First-principles data

formula  case  functional  remark  result
the aqueous cleavage of the Si-O bond of Si(OH)3-OH by HF with HCl  3 further explicit waters, etchant at 1 mol/L, its parts already together, associative path  LC-ωPBE-D3(BJ)/SMD//B3LYP-D4  this method missed its lab check  Gibbs free energy of TS3 (Si-O bond cleavage) relative to the separated reactants at 25 °C 22.5 kJ mol⁻¹; free energy of the product complex with respect to the isolated reactants at 25 °C -8.2 kJ mol⁻¹
Si–N bond rupture upon HF attack on the silicon nitride model compound Si(NHSiH₃)F₂-NHSiH₃ in aqueous media  3 further explicit waters, etchant at 1 mol/L, associative path  ωB97M-V/C-PCM//B3LYP-D4  this method missed its lab check; no saddle was found, so a constrained structure stands in for it  Gibbs free energy of TS3 (Si-N bond cleavage) relative to the separated reactants at 25 °C 1.7 kJ mol⁻¹
Si-Ge bond-breaking step in wet etching of SiGe (modeled by the Si(GeH₃)F₂-GeH₃ cluster) by liquid water  3 further explicit waters, in pure water, associative path  ωB97M-V/SMD//B3LYP-D4  this method missed its lab check; in ωB97M-V/SMD it lies below a neighboring minimum, so is no barrier from that side  relative free energy of TS3 (2 H transfers, 25 °C, isolated reactants = 0) 42.1 kJ mol⁻¹
F⁻-mediated Si–N bond scission in aqueous solution at a SiH-NH vertex of the Si₄(NH)₆ cage (silicon nitride cluster model, H on the other vertices)  3 further explicit waters, etchant at 1 mol/L, associative path  ωB97M-V/C-PCM//B3LYP-D4  this method missed its lab check; in ωB97M-V/SMD it lies below a neighboring minimum, so is no barrier from that side  Gibbs free energy of TS3 (Si-N bond cleavage) relative to the separated reactants at 25 °C 37.4 kJ mol⁻¹
the aqueous cleavage of the W-O bond of WO2(OH)-OWO2OH (a cluster model of WO3) by NH2OH (by its O)  3 further explicit waters, etchant at 1 mol/L, a path on which the metal first binds the new group  r2SCAN-D4/SMD//B3LYP-D4  this method missed its lab check; no saddle was found, so a constrained structure stands in for it; in ωB97M-V/SMD it lies below a neighboring minimum, so is no barrier from that side; includes the metal's uptake of water; the metal may hold too few waters; forms with a further bridge, which can be much lower, were left out  Gibbs free energy of TS3 (W-O bond cleavage) relative to the separated reactants at 25 °C -10.0 kJ mol⁻¹
aqueous-phase silicon–nitrogen bond scission by HF in silicon oxynitride modeled as the Si(OSiH₃)(NH₂)₂-NHSiH₃ cluster  3 further explicit waters, etchant at 1 mol/L, associative path  PBE0-D3(BJ)/SMD//B3LYP-D4  this method missed its lab check; in ωB97M-V/SMD it lies below a neighboring minimum, so is no barrier from that side  ΔG(TS3, H transfer) vs. separated reactants at 25 °C -27.1 kJ mol⁻¹
aqueous-phase scission of the silicon–oxygen bond in SiF₃-OSi(OH)₃ (a molecular model for SiO₂) by HF  3 further explicit waters, etchant at 1 mol/L, associative path  LC-ωPBE-D3(BJ)/SMD//B3LYP-D4  this method missed its lab check; in ωB97M-V/SMD it lies below a neighboring minimum, so is no barrier from that side  ΔG(TS3, H transfer) vs. separated reactants at 25 °C 0.6 kJ mol⁻¹
the aqueous cleavage of the Si-O bond of SiF2-O in the ring SiF2O(SiH2O)3 (a cluster model of SiO2) by HF2⁻  3 further explicit waters, etchant at 1 mol/L, associative path  PBE0-D3(BJ)/SMD//B3LYP-D4  this method missed its lab check; in ωB97M-V/SMD it lies below a neighboring minimum, so is no barrier from that side  ΔG(TS3, H transfer) vs. separated reactants at 25 °C -1.9 kJ mol⁻¹
aqueous-phase scission of the gallium–arsenic bond in GaCl₂(H₂O)-AsH₂ (a molecular model for GaAs) by HF  3 further explicit waters, etchant at 1 mol/L, a path on which the metal first binds the new group  LC-ωPBE-D3(BJ)/SMD//B3LYP-D4  this method missed its lab check; in ωB97M-V/SMD it lies below a neighboring minimum, so is no barrier from that side; includes the metal's uptake of water; the metal may hold too few waters  Gibbs free energy of TS3 (Ga-As bond cleavage) relative to the separated reactants at 25 °C 2.7 kJ mol⁻¹
the aqueous cleavage of the Si-N bond of Si(NH2)F2-NHSiH3 (a cluster model of silicon nitride) by water  3 further explicit waters, in pure water, associative path  LC-ωPBE-D3(BJ)/SMD//B3LYP-D4  this method missed its lab check; in ωB97M-V/SMD it lies below a neighboring minimum, so is no barrier from that side  relative free energy of TS3 (2 H transfers, 25 °C, isolated reactants = 0) 28.3 kJ mol⁻¹
the aqueous cleavage of the Ge-O bond of GeF3-OGe(OH)3 (a cluster model of GeO2) by HF  3 further explicit waters, etchant at 1 mol/L, associative path  PBE0-D3(BJ)/SMD//B3LYP-D4  this method missed its lab check; in ωB97M-V/SMD it lies below a neighboring minimum, so is no barrier from that side  ΔG(TS3, H transfer) vs. separated reactants at 25 °C -43.5 kJ mol⁻¹; ΔG(isolated reactants → H-transfer TS4) at 25 °C -37.9 kJ mol⁻¹
aqueous cleavage of the Ge-O bond of Ge(OH)3-OSiH3 (a cluster model of SiGe's oxide) by HF2⁻ with NH4⁺  3 further explicit waters, etchant at 1 mol/L, its parts already together, associative path  r2SCAN-D4/SMD//B3LYP-D4  this method missed its lab check; the vibrations don't confirm a saddle  Gibbs free energy of TS3 (Ge-O bond cleavage) relative to the separated reactants at 25 °C 19.8 kJ mol⁻¹